Computed values

Tl2Hg2ZnSe4 in C2/c, no. 15 / r2SCAN+rVV10 / mass density 8.26 g/cm^3 / energy relative to the most stable decomposition products 1 meV per atom / crystal binding energy relative to isolated atoms 2.53 eV atom⁻¹
K4CuO2I in Cmmm / r2SCAN / mass density 3.04 g/cm^3 / crystal binding energy relative to isolated atoms 3.02 eV atom⁻¹
Hf2ON2 in Immm, no. 71 / r2SCAN / mass density 9.82 g/cm^3 / energy relative to the most stable decomposition products 127 meV per atom / crystal binding energy relative to isolated atoms 7.37 eV atom⁻¹
RbNaCrO4 in Cmcm, no. 63 / r2SCAN+rVV10 / mass density 3.32 g/cm^3 / crystal binding energy relative to isolated atoms 4.55 eV atom⁻¹
LaNiO2 in P4/mmm / r2SCAN / mass density 7.26 g/cm^3 / energy relative to the most stable decomposition products 145 meV per atom / crystal binding energy relative to isolated atoms 6.02 eV atom⁻¹ / electronic DOS g(EF) 0.10 per eV per atom
CdTi3N2 in P63/mmc / r2SCAN / mass density 6.19 g/cm^3 / energy relative to the most stable decomposition products 20 meV per atom / crystal binding energy relative to isolated atoms 5.50 eV atom⁻¹ / electronic DOS g(EF) 0.31 per eV per atom
AgGaSiTe4 in I-4, no. 82 / r2SCAN+rVV10 / mass density 5.47 g/cm^3 / energy relative to the most stable decomposition products 11 meV per atom / crystal binding energy relative to isolated atoms 3.21 eV atom⁻¹
LiCaLaIr3 in R3m, no. 160 / PBEsol / mass density 11.83 g/cm^3 / electronic DOS g(EF) 1.09 per eV per atom
Ca3Bi2 in P-3m1 / r2SCAN / mass density 5.00 g/cm^3
KTl4F5 in I4/m, no. 87 / r2SCAN / mass density 7.40 g/cm^3 / energy relative to the most stable decomposition products 37 meV per atom / crystal binding energy relative to isolated atoms 3.41 eV atom⁻¹
BiThN in P4/nmm, no. 129 / r2SCAN / mass density 10.16 g/cm^3 / energy relative to the most stable decomposition products 73 meV per atom / crystal binding energy relative to isolated atoms 5.70 eV atom⁻¹ / electronic DOS g(EF) 0.20 per eV per atom
RbAgO in I4/mmm, no. 139 / r2SCAN / mass density 4.76 g/cm^3 / energy relative to the most stable decomposition products -71 meV per atom / crystal binding energy relative to isolated atoms 3.01 eV atom⁻¹
Ba2C6As in P-3m1 / r2SCAN+rVV10 / mass density 4.58 g/cm^3 / energy relative to the most stable decomposition products -5 meV per atom / crystal binding energy relative to isolated atoms 6.42 eV atom⁻¹ / electronic DOS g(EF) 0.19 per eV per atom
Na2CuP in Cmcm, no. 63 / optB86b-vdW / mass density 3.01 g/cm^3 / energy relative to the most stable decomposition products -40 meV per atom
Rb2AuAs in Cmcm, no. 63 / r2SCAN+rVV10 / mass density 5.78 g/cm^3 / energy relative to the most stable decomposition products -52 meV per atom / crystal binding energy relative to isolated atoms 2.72 eV atom⁻¹
CaCd2In in Fm-3m, no. 225 / r2SCAN / mass density 6.56 g/cm^3 / energy relative to the most stable decomposition products 95 meV per atom / crystal binding energy relative to isolated atoms 1.95 eV atom⁻¹ / electronic DOS g(EF) 0.33 per eV per atom
tetragonal LaOCl in P4/nmm / optB86b-vdW / mass density 5.47 g/cm^3 / energy relative to the most stable decomposition products -217 meV per atom [measured: density 5.41 g/cm³]
Ba2InO3F in P4/nmm, no. 129 / r2SCAN+rVV10 / mass density 6.32 g/cm^3 / energy relative to the most stable decomposition products -24 meV per atom / crystal binding energy relative to isolated atoms 5.24 eV atom⁻¹
Ti2AlB2 in P63/mmc, no. 194 / r2SCAN / mass density 3.99 g/cm^3 / energy relative to the most stable decomposition products 16 meV per atom / crystal binding energy relative to isolated atoms 5.90 eV atom⁻¹ / electronic DOS g(EF) 0.31 per eV per atom
K2Ba13S14 in I4/m, no. 87 / r2SCAN / mass density 3.85 g/cm^3 / energy relative to the most stable decomposition products 50 meV per atom / crystal binding energy relative to isolated atoms 4.65 eV atom⁻¹
NbS2F2 in P-1 / r2SCAN / mass density 3.71 g/cm^3 / energy relative to the most stable decomposition products 12 meV per atom / crystal binding energy relative to isolated atoms 4.87 eV atom⁻¹
NaPOS2 in P21, no. 4 / r2SCAN+rVV10 / mass density 2.12 g/cm^3 / energy relative to the most stable decomposition products 42 meV per atom / crystal binding energy relative to isolated atoms 3.97 eV atom⁻¹
LiBaP in P213, no. 198 / r2SCAN+rVV10 / mass density 3.71 g/cm^3 / energy relative to the most stable decomposition products 44 meV per atom / crystal binding energy relative to isolated atoms 3.54 eV atom⁻¹
Li5AgBr6 in P3m1 / r2SCAN+rVV10 / mass density 3.40 g/cm^3 / energy relative to the most stable decomposition products 27 meV per atom / crystal binding energy relative to isolated atoms 3.17 eV atom⁻¹
tetragonal Fe2B in I4/mcm / r2SCAN / mass density 7.41 g/cm^3 / energy relative to the most stable decomposition products -28 meV per atom / crystal binding energy relative to isolated atoms 5.42 eV atom⁻¹ / electronic DOS g(EF) 0.50 per eV per atom [measured: density 7.38 g/cm³ (tetragonal)]
CaLa3Sb2 in I4mm, no. 107 / r2SCAN / mass density 5.94 g/cm^3 / energy relative to the most stable decomposition products 39 meV per atom / crystal binding energy relative to isolated atoms 4.20 eV atom⁻¹ / electronic DOS g(EF) 0.89 per eV per atom
Ca3Mg2Au2P4 in P-3m1, no. 164 / r2SCAN+rVV10 / mass density 4.95 g/cm^3 / energy relative to the most stable decomposition products 3 meV per atom / crystal binding energy relative to isolated atoms 3.98 eV atom⁻¹ / electronic DOS g(EF) 0.01 per eV per atom
LaIr2Ga2 in I4/mmm / PBE / mass density 11.50 g/cm^3 / energy relative to the most stable decomposition products -21 meV per atom / crystal binding energy relative to isolated atoms 5.54 eV atom⁻¹ / electronic DOS g(EF) 0.46 per eV per atom
NiGaSb in F-43m / r2SCAN / mass density 7.85 g/cm^3 / energy relative to the most stable decomposition products 80 meV per atom / crystal binding energy relative to isolated atoms 3.57 eV atom⁻¹ / electronic DOS g(EF) 0.34 per eV per atom
BaHgSe2 in Cmc21, no. 36 / vdW-DF-cx / mass density 6.88 g/cm^3 / energy relative to the most stable decomposition products 17 meV per atom
NaPd2 in P6/mmm, no. 191 / r2SCAN / mass density 7.74 g/cm^3 / energy relative to the most stable decomposition products 192 meV per atom / crystal binding energy relative to isolated atoms 3.08 eV atom⁻¹ / electronic DOS g(EF) 0.66 per eV per atom
Os2Rh in Cmcm / PBE / mass density 18.93 g/cm^3 / energy relative to the most stable decomposition products 1 meV per atom / crystal binding energy relative to isolated atoms 7.51 eV atom⁻¹ / electronic DOS g(EF) 0.72 per eV per atom